Calculated properties

Within binary-encounter-Bethe (BEB) theory on Hartree-Fock orbitals with an ωB97M-V threshold, gaseous PbMe (name: methyllead) (remark: not checked against measurements; too low, as an outer core shell is left out) is found to have a total cross section for ionization by electron impact at 50 eV of 8.27 Å², a total cross section for ionization by electron impact at 70 eV of 8.04 Å², a total cross section for ionization by electron impact at 100 eV of 7.30 Å², a total cross section for ionization by electron impact at 200 eV of 5.28 Å², a total cross section for ionization by electron impact at 500 eV of 2.89 Å² and a total cross section for ionization by electron impact at 1000 eV of 1.71 Å². Within binary-encounter-Bethe (BEB) theory on Hartree-Fock orbitals with an ωB97M-V threshold, gaseous GaMe(Me-amd) (name: (N,N'-dimethylacetamidinato)(methyl)gallium) (remark: not checked against measurements) is found to have a total cross section for ionization by electron impact at 50 eV of 18.8 Å², a total cross section for ionization by electron impact at 70 eV of 20.0 Å², a total cross section for ionization by electron impact at 100 eV of 19.5 Å², a total cross section for ionization by electron impact at 200 eV of 15.7 Å², a total cross section for ionization by electron impact at 500 eV of 9.45 Å² and a total cross section for ionization by electron impact at 1000 eV of 5.82 Å². Within binary-encounter-Bethe (BEB) theory on Hartree-Fock orbitals with an ωB97M-V threshold, gaseous Ta(OEt)3 (name: triethoxotantalum) (remark: not checked against measurements; Hartree-Fock's electronic state may differ from DFT's) is found to have a total cross section for ionization by electron impact at 50 eV of 24.1 Å², a total cross section for ionization by electron impact at 70 eV of 25.7 Å², a total cross section for ionization by electron impact at 100 eV of 25.3 Å², a total cross section for ionization by electron impact at 200 eV of 20.4 Å², a total cross section for ionization by electron impact at 500 eV of 12.2 Å² and a total cross section for ionization by electron impact at 1000 eV of 7.42 Å². gaseous BMe(OiPr) (name: isopropoxo(methyl)boron) was studied in binary-encounter-Bethe (BEB) theory on Hartree-Fock orbitals with an ωB97M-V threshold (remark: not checked against measurements), where its total cross section for ionization by electron impact at 50 eV equals 13.0 Å², its total cross section for ionization by electron impact at 70 eV equals 14.0 Å², its total cross section for ionization by electron impact at 100 eV equals 13.7 Å², its total cross section for ionization by electron impact at 200 eV equals 11.0 Å², its total cross section for ionization by electron impact at 500 eV equals 6.50 Å² and its total cross section for ionization by electron impact at 1000 eV equals 3.95 Å². gaseous ZrOI (name: iodooxozirconium) was studied in binary-encounter-Bethe (BEB) theory on Hartree-Fock orbitals with an ωB97M-V threshold (remark: not checked against measurements; Hartree-Fock's electronic state may differ from DFT's), where its total cross section for ionization by electron impact at 50 eV equals 11.6 Å², its total cross section for ionization by electron impact at 70 eV equals 11.7 Å², its total cross section for ionization by electron impact at 100 eV equals 11.0 Å², its total cross section for ionization by electron impact at 200 eV equals 8.36 Å², its total cross section for ionization by electron impact at 500 eV equals 4.79 Å² and its total cross section for ionization by electron impact at 1000 eV equals 2.88 Å². gaseous BH(NH2) (name: amidohydridoboron) was studied in binary-encounter-Bethe (BEB) theory on Hartree-Fock orbitals with an ωB97M-V threshold (remark: not checked against measurements), where its total cross section for ionization by electron impact at 50 eV equals 4.80 Å², its total cross section for ionization by electron impact at 70 eV equals 5.01 Å², its total cross section for ionization by electron impact at 100 eV equals 4.82 Å², its total cross section for ionization by electron impact at 200 eV equals 3.77 Å², its total cross section for ionization by electron impact at 500 eV equals 2.20 Å² and its total cross section for ionization by electron impact at 1000 eV equals 1.33 Å². Within binary-encounter-Bethe (BEB) theory on Hartree-Fock orbitals with an ωB97M-V threshold, gaseous Ta(NtBu)(NH2) (name: amido(tert-butylimido)tantalum) (remark: not checked against measurements; Hartree-Fock's electronic state may differ from DFT's) is found to have a total cross section for ionization by electron impact at 50 eV of 20.1 Å², a total cross section for ionization by electron impact at 70 eV of 20.9 Å², a total cross section for ionization by electron impact at 100 eV of 20.2 Å², a total cross section for ionization by electron impact at 200 eV of 15.8 Å², a total cross section for ionization by electron impact at 500 eV of 9.24 Å² and a total cross section for ionization by electron impact at 1000 eV of 5.59 Å². gaseous Ga(NEt2)2 (name: bis(diethylamido)gallium) was studied in binary-encounter-Bethe (BEB) theory on Hartree-Fock orbitals with an ωB97M-V threshold (remark: not checked against measurements), where its total cross section for ionization by electron impact at 50 eV equals 26.9 Å², its total cross section for ionization by electron impact at 70 eV equals 28.6 Å², its total cross section for ionization by electron impact at 100 eV equals 28.0 Å², its total cross section for ionization by electron impact at 200 eV equals 22.5 Å², its total cross section for ionization by electron impact at 500 eV equals 13.4 Å² and its total cross section for ionization by electron impact at 1000 eV equals 8.21 Å². gaseous LaMe2 (name: dimethyllanthanum) was studied in binary-encounter-Bethe (BEB) theory on Hartree-Fock orbitals with an ωB97M-V threshold (remark: not checked against measurements; Hartree-Fock's electronic state may differ from DFT's), where its total cross section for ionization by electron impact at 50 eV equals 13.6 Å², its total cross section for ionization by electron impact at 70 eV equals 13.5 Å², its total cross section for ionization by electron impact at 100 eV equals 12.6 Å², its total cross section for ionization by electron impact at 200 eV equals 9.41 Å², its total cross section for ionization by electron impact at 500 eV equals 5.29 Å² and its total cross section for ionization by electron impact at 1000 eV equals 3.16 Å². gaseous Rh(C2H4)2 (name: bis(ethylene)rhodium) was studied in binary-encounter-Bethe (BEB) theory on Hartree-Fock orbitals with an ωB97M-V threshold (remark: not checked against measurements; Hartree-Fock's electronic state may differ from DFT's), where its total cross section for ionization by electron impact at 50 eV equals 16.5 Å², its total cross section for ionization by electron impact at 70 eV equals 17.3 Å², its total cross section for ionization by electron impact at 100 eV equals 16.9 Å², its total cross section for ionization by electron impact at 200 eV equals 13.5 Å², its total cross section for ionization by electron impact at 500 eV equals 8.02 Å² and its total cross section for ionization by electron impact at 1000 eV equals 4.88 Å². gaseous GeH(NH2)2 (name: diamidohydridogermanium) was studied in binary-encounter-Bethe (BEB) theory on Hartree-Fock orbitals with an ωB97M-V threshold (remark: not checked against measurements), where its total cross section for ionization by electron impact at 50 eV equals 8.61 Å², its total cross section for ionization by electron impact at 70 eV equals 8.98 Å², its total cross section for ionization by electron impact at 100 eV equals 8.64 Å², its total cross section for ionization by electron impact at 200 eV equals 6.75 Å², its total cross section for ionization by electron impact at 500 eV equals 3.91 Å² and its total cross section for ionization by electron impact at 1000 eV equals 2.36 Å². Within binary-encounter-Bethe (BEB) theory on Hartree-Fock orbitals with an ωB97M-V threshold, gaseous Rh(acac)3 (name: tris(acetylacetonato)rhodium) (remark: not checked against measurements; Hartree-Fock's electronic state may differ from DFT's) is found to have a total cross section for ionization by electron impact at 50 eV of 42.1 Å², a total cross section for ionization by electron impact at 70 eV of 45.9 Å², a total cross section for ionization by electron impact at 100 eV of 45.9 Å², a total cross section for ionization by electron impact at 200 eV of 37.9 Å², a total cross section for ionization by electron impact at 500 eV of 23.0 Å² and a total cross section for ionization by electron impact at 1000 eV of 14.1 Å². gaseous CoMe (name: methylcobalt) was studied in binary-encounter-Bethe (BEB) theory on Hartree-Fock orbitals with an ωB97M-V threshold (remark: not checked against measurements; Hartree-Fock's electronic state may differ from DFT's), where its total cross section for ionization by electron impact at 50 eV equals 6.17 Å², its total cross section for ionization by electron impact at 70 eV equals 6.40 Å², its total cross section for ionization by electron impact at 100 eV equals 6.22 Å², its total cross section for ionization by electron impact at 200 eV equals 5.13 Å², its total cross section for ionization by electron impact at 500 eV equals 3.22 Å² and its total cross section for ionization by electron impact at 1000 eV equals 2.03 Å². Within binary-encounter-Bethe (BEB) theory on Hartree-Fock orbitals with an ωB97M-V threshold, gaseous Mo(EtCp)(CO) (name: carbonyl(ethylcyclopentadienyl)molybdenum) (remark: not checked against measurements; Hartree-Fock's electronic state may differ from DFT's) is found to have a total cross section for ionization by electron impact at 50 eV of 23.1 Å², a total cross section for ionization by electron impact at 70 eV of 24.5 Å², a total cross section for ionization by electron impact at 100 eV of 23.9 Å², a total cross section for ionization by electron impact at 200 eV of 19.0 Å², a total cross section for ionization by electron impact at 500 eV of 11.2 Å² and a total cross section for ionization by electron impact at 1000 eV of 6.84 Å². Within binary-encounter-Bethe (BEB) theory on Hartree-Fock orbitals with an ωB97M-V threshold, gaseous SiH2(SMe2) (name: (dimethyl sulfide)dihydridosilicon) (remark: not checked against measurements) is found to have a total cross section for ionization by electron impact at 50 eV of 13.8 Å², a total cross section for ionization by electron impact at 70 eV of 13.9 Å², a total cross section for ionization by electron impact at 100 eV of 13.1 Å², a total cross section for ionization by electron impact at 200 eV of 9.83 Å², a total cross section for ionization by electron impact at 500 eV of 5.54 Å² and a total cross section for ionization by electron impact at 1000 eV of 3.30 Å². Within binary-encounter-Bethe (BEB) theory on Hartree-Fock orbitals with an ωB97M-V threshold, gaseous CClBrI (name: bromochloroiodomethyl radical) (remark: not checked against measurements) is found to have a total cross section for ionization by electron impact at 50 eV of 13.3 Å², a total cross section for ionization by electron impact at 70 eV of 13.5 Å², a total cross section for ionization by electron impact at 100 eV of 12.7 Å², a total cross section for ionization by electron impact at 200 eV of 9.57 Å², a total cross section for ionization by electron impact at 500 eV of 5.38 Å² and a total cross section for ionization by electron impact at 1000 eV of 3.20 Å².